{"formula": "orthorhombic nickel diantimonide", "sg": "Pnnm", "case": "-2.4% equibiaxial strain in (001)", "xc": "PBE", "remark": "doubtful", "energy relative to the unstrained structure [meV/atom]": 14.11}
{"formula": "InGa3Te2Se2", "sg": "P3m1", "case": "-2% uniaxial strain along [0001]", "xc": "PBE+D3(BJ)", "volume [Å^3/atom]": 27.9}
{"formula": "trigonal FeNi3Si2", "sg": "P-3m1", "case": "at 12 gigapascals", "xc": "PBE", "magnetization M [μ_B/atom]": 0.13}
{"formula": "tetragonal KBiZr2O6", "sg": "I-42m", "xc": "MACE-MPA-0 (machine-learned potential)", "heat of formation [eV atom⁻¹]": -2.67}
{"formula": "Hf2TiVO8", "sg": "P2", "xc": "PBEsol", "remark": "doubtful", "electronic DOS in a window of about ±0.4 eV centered on the Fermi energy [states/eV per atom]": 0.276, "spin polarization near E_F [%]": 97.12}
{"formula": "monoclinic CaZnO2", "sg": "Cm", "xc": "PBE", "average nearest-neighbor distance at the 4-coordinate Ca site [Å]": 2.257}
{"formula": "RuCo2NiSi8", "sg": "Pmmm", "case": "+3.6% shear strain between [010] and [100]", "xc": "r2SCAN", "electronic DOS in a window of about ±0.4 eV centered on the Fermi energy [states/eV per atom]": 0.311}
{"formula": "trigonal Ni3AgInBi", "sg": "P3m1", "xc": "LDA (VWN)", "electronic DOS in a window of about ±0.2 eV centered on the Fermi energy [states/eV per atom]": 0.439}
{"formula": "orthorhombic TaNbAsP", "sg": "Imm2", "case": "at 7.5 gigapascals", "xc": "LDA", "volume [Å^3/atom]": 15.6}
{"formula": "hexagonal NbReS2Te2", "sg": "P-6m2", "xc": "PBEsol", "electronic DOS in a window of about ±0.2 eV centered on the Fermi energy [states/eV per atom]": 1.022}
{"formula": "Al2PAs", "sg": "R3m", "xc": "MACE-MPA-0 (machine-learned potential)", "elastic stiffness c44 [GPa]": 34.75}
{"formula": "monoclinic WGeSiO6", "sg": "P2", "case": "-2% equibiaxial strain in (001)", "xc": "PET-MAD-S 1.6 (machine-learned potential)", "energy relative to the unstrained structure [meV/atom]": 5.745, "average in-plane stress (tensile positive) [GPa]": -2.968}